DFT results

Bi3SbSe3Te3, neutral Se vacancy (next to 3 Bi) in a sheet, 20-atom cell
functional: PBE
ionization energy: 4.9 eV